{"compound": "Ra3Lu4O9", "space_group": "R-3m", "method": "r2SCAN", "volume [Å³ per atom]": 17}
{"compound": "NbFeSb(110) grown on Ag₂SeO₄(011)", "method": "r2SCAN+rVV10 with HSE06 band edges", "valence offset (film less substrate) [eV]": 1.09, "conduction offset (film less substrate) [eV]": 0.311}
{"compound": "Au(111)/MnPS₃(001) stack", "method": "r2SCAN+rVV10", "shortest distance across [Å]": 2.87, "interface dipole [eV]": 0.806}
{"compound": "RuGa₂(001) grown on GaAs(111)B", "method": "r2SCAN+rVV10 with HSE06 band edges", "valence offset (film less substrate) [eV]": 0.505, "conduction offset (film less substrate) [eV]": -0.212}